| Formula | Case | Method | Remark | Ionization energy shift with respect to the bare film (referenced to the bulk band edge, average of both faces) [eV] |
|---|---|---|---|---|
| unsupported 8-cation-layer (101) slab cleaved from ferroelectric o-Hf<sub>0.5</sub>Zr<sub>0.5</sub>O<sub>2</sub> (Pca21) | c-axis polarization, alternating hafnium and zirconium planes, uptake of 1 NH<sub>2</sub>⁻ per 37 Å² on the positive face and as many H⁺ on the negative face | HSE06 on r²SCAN+rVV10 geometries | not checked against measurements; the bare film is only metastable; sensitive to the arrangement of H | -0.38 |
| a free-standing (101) film of 4 cation layers cut from polar orthorhombic (Pca21) ZrO2 | polar axis c, with 1 × (OH⁻ added on the positive face and H⁺ added on the negative face) per 37 Å² cell | r²SCAN+rVV10 | not checked against measurements; the bare film is only metastable; sensitive to the arrangement of H | 0.12 |
| unsupported 8-cation-layer (101) slab cleaved from ferroelectric o-HfO<sub>2</sub> (Pca21) | c-axis polarization, per 36 Å² cell: 1 extra F⁻ on the positive side, 1 extra H⁺ on the negative side | HSE06 on r²SCAN+rVV10 geometries | not checked against measurements; the bare film is only metastable; sensitive to the arrangement of H | -0.19 |
| free-standing fluorite (Fm-3m) CeO<sub>2</sub>(111) slab with 5 cation layers | 3 HCl adsorbed on each surface per 51 Å² cell | one-shot HSE06 on r²SCAN+rVV10 orbitals and geometries | not checked against measurements; sensitive to the arrangement of H | 1.76 |